Calculated properties

r2SCAN gives Mn3Co4Al (space group Im-3m) an E_f of -0.23 eV/atom.
r2SCAN predicts that CsY2F7 (space group Cmmm) has an E_f of -4.20 eV/atom.
r2SCAN gives melilite-type Ba2MgGe2O7 an E_f of -2.60 eV/atom.
r2SCAN predicts that TiNb3C4 (space group Cmmm) has an E_f of -0.74 eV/atom.
r2SCAN gives Mg4TiN4 (space group Cmcm) an E_f of -1.08 eV/atom.
r2SCAN gives Dy3Ni6Si2 (space group Im-3m) an E_f of -0.67 eV/atom.
When TiN (Fm-3m) is measured, the formation enthalpy is -338 kJ/mol (cubic, 298 K). PBEsol predicts that rock-salt titanium nitride (space group Fm-3m) has an E_f of -1.92 eV/atom.
r2SCAN predicts that Hf2GaC (space group P63/mmc) has an E_f of -0.85 eV/atom.
r2SCAN gives Ti2GaN MAX phase an E_f of -1.33 eV/atom.
r2SCAN predicts that Y3ScO (space group Pm-3m) has an E_f of -1.19 eV/atom.
r2SCAN gives ZnBe3Te4 (space group I-42m) an E_f of -0.48 eV/atom.
r2SCAN gives copper(I) tetracyanoborate (space group P-43m) an E_f of 0.21 eV/atom.
r2SCAN predicts that vanadium antimonate (space group I41md) has an E_f of -2.08 eV/atom.
r2SCAN gives Sc3GeN2 (space group P63/mmc) an E_f of -1.70 eV/atom.
r2SCAN predicts that BaBi2O4 (space group C2/m) has an E_f of -1.83 eV/atom.
r2SCAN+rVV10 gives In4Bi3Sb (space group P-43m) an E_f of -0.08 eV/atom.
r2SCAN predicts that Zr3SiO8 (space group I-42m) has an E_f of -3.54 eV/atom.
r2SCAN gives Ba3ZnTa2O9 (space group P-3m1) an E_f of -3.11 eV/atom.
r2SCAN predicts that ZrTi2Sb (space group Cmcm) has an E_f of -0.58 eV/atom.
r2SCAN gives HfTi4N4 (space group C2/m) an E_f of -1.76 eV/atom.
r2SCAN gives WAlSi (space group P3212) an E_f of -0.25 eV/atom.
r2SCAN gives Ca4OSe3 (space group Pmn21) an E_f of -2.33 eV/atom.
When RhSi (P213) is measured, the formation enthalpy is -122.17 kJ/mol. r2SCAN predicts that rhodium silicide (space group P21/c) has an E_f of -0.82 eV/atom.
r2SCAN gives Ti4ZnN2 (space group R-3m) an E_f of -1.26 eV/atom.
r2SCAN gives Y4Rh9Si5 (space group R-3m) an E_f of -1.08 eV/atom.
r2SCAN gives ScSe2 (space group C2/m) an E_f of -1.58 eV/atom.
r2SCAN gives La3BiO6 (space group Ia-3) an E_f of -3.06 eV/atom.
r2SCAN predicts that Nb6SnSb (space group Pm-3) has an E_f of -0.30 eV/atom.
In the lab, CdSe (hexagonal, P63mc) shows a formation enthalpy of -144.8 kJ/mol (298 K). r2SCAN+rVV10 gives cubic cadmium selenide (space group F-43m) an E_f of -0.73 eV/atom.
r2SCAN predicts that InGaN2 (space group I-42d) has an E_f of -0.34 eV/atom.
r2SCAN gives FeCoB2 (space group P21/m) an E_f of -0.24 eV/atom.
r2SCAN gives pyrochlore scandium disilicate an E_f of -3.37 eV/atom.